First-principles data

r²SCAN + harmonic transition-state theory predicts that three-coordinated Si bonded to one Ge, one O and one Si near the interface of HfO2/SiO2 on Si0.75Ge0.25(001) biaxially strained to Si (0.6 Å into the Si0.75Ge0.25 from interface 1, the upper (001) face of Si0.75Ge0.25 against SiO2, total charge -1, reaction: Si-H + H in a bond of the channel → bare Si + H2) (remark: one path at one site in one model; the bonds that change differ from those named; an end point may not be fully relaxed; more than one step, with one saddle converged; only H's modes are counted, with one too many at the saddle; no tunnelling; the same calculation in HSE06 missed its lab check) has a KIE (k_H/k_D) of the forward reaction at 125 °C of 1.3 and a KIE (k_H/k_D) of the forward reaction at 400 °C of 1.1.
PBEsol (partly with r²SCAN force constants) + T-matrix predicts that I on As's site in zinc-blende GaAs (F-43m) (charge +2) (remark: not checked against measurements; the defect's scattering is probably a little low; a weak resonance can come from the cell's size) has a resonant frequency of phonon–defect scattering of 3.4 THz.